DFT results

Formula, Space group, System, Functional, Remark, Result
FeAu, R-3m, spins ferromagnetic, WC, -, net magnetization 1.42 μB per atom
Sr2Ni4Mg3Zn3, P2/m, -, AM05, -, calculated E_gap 0.00 eV
Ga6Te2Se3S, P3m1, -, HSE06+D3(BJ), doubtful, average electron effective mass 0.16 m_e
TaMoC2, No. 187, -, HSE06, -, heat of formation -0.22 eV/atom
Ta2W3Mo4, P-3m1, -, BEEF-vdW, -, heat of formation -0.12 eV/atom
ordered SrSe0.25Te0.75, No. 65, -, r²SCAN, doubtful, average electron effective mass 0.36 m_e
Ti2CoSb, P21/m, -, r²SCAN, -, bulk modulus B 125 GPa
CdHg2ZnS4, No. 40, -, Stillinger-Weber (force field), -, bulk modulus B 67 GPa
FeCo3Ni3, I4mm, -, PET-OMat-S (machine-learned potential), -, G_H 88.56 GPa; VRH Young's modulus 226.5 GPa; elastic stiffness constant C11 330.3 GPa; elastic stiffness constant C12 48.51 GPa; elastic stiffness constant C13 131.4 GPa; elastic stiffness constant C33 251.6 GPa
Mn5Fe, Cmmm, -, HSE06, -, heat of formation 0.24 eV/atom
Y3Si5N9O, Pbcm, -, PBEsol, -, heat of formation -1.66 eV/atom
Sr2IrPtGa4, Amm2, +0.75% biaxial strain in the (001) plane, MS-PBEl, -, N(E) within ~0.2 eV of E_F 0.422 states/eV per atom
Mg3Cu2Zn2P4, No. 164, -1.6% [11-20] uniaxial strain, PET-MAD-S 1.6 (machine-learned potential), -, mean atomic volume 16.1 Å3/atom
trilayer nickelate La438, -, under 4 GPa pressure, PBEsol, -, N(E) within ~0.4 eV of E_F 0.310 states/eV per atom
CdBe2HgSe4, No. 121, -, PBEsol, -, hole effective mass (harmonic mean over directions) 0.224 m_e
Sc5Rh4Cu, No. 123, -, r²SCAN, -, N(E) within ~0.2 eV of E_F 0.397 states/eV per atom